| compound | system | functional | remark | result |
|---|---|---|---|---|
| vacuum-separated ZrO₂ (112) slab containing 8 cation planes and constructed from the tetragonal structure (space group P42/nmc) | orientation given for a 3.6 × 3.6 × 5.2 Å bulk cell, each surface with 1 NH in place of 1 O per 37 Å² | one-shot HSE06 on r²SCAN+rVV10 orbitals and geometries | not checked against measurements; it may have no barrier to the lower form; sensitive to the arrangement of H; only metastable; the k-mesh can miss a band edge | electron affinity (from the bulk band edge, mean of both faces) 2.06 eV |
| isolated slab with 6 metal-atom layers built from bulk P21/c HfO₂ in the (100) orientation | each surface carrying 2 added HCl per 27 Å² | HSE06 on r²SCAN+rVV10 geometries | not checked against measurements; sensitive to the arrangement of H; the k-mesh can miss a band edge | electron affinity (from the bulk band edge, mean of both faces) 3.73 eV |
| isolated slab with 6 metal-atom layers built from bulk P21/c Hf₀.₅Zr₀.₅O₂ in the (001) orientation | Hf/Zr alternating plane by plane, coverage of 2 added O (as peroxide) per 27 Å² on each face | one-shot HSE06 on r²SCAN+rVV10 orbitals and geometries | not checked against measurements; the k-mesh can miss a band edge | electron affinity (from the bulk band edge, face with the higher vacuum level) 4.07 eV; electron affinity (from the bulk band edge, face with the lower vacuum level) 4.04 eV |